DFT results

ordered TiIn0.8Al0.2 (space group P4/mmm), (101) slab, 8.7 Å thick by r2SCAN meta-GGA => average distance from each atom to its closest neighbor 2.790 angstrom, separation of the film's two opposite outermost atomic planes 7.885 angstrom, closest atom–atom distance 2.582 angstrom
Hf5TiC6 (space group P4/mmm), Y at the Hf position (site 3 of 3), 1 of 20 replaced by r²SCAN+SOC => mean density of states in a window of roughly ±0.4 eV centred on E_F 0.135 states/eV per atom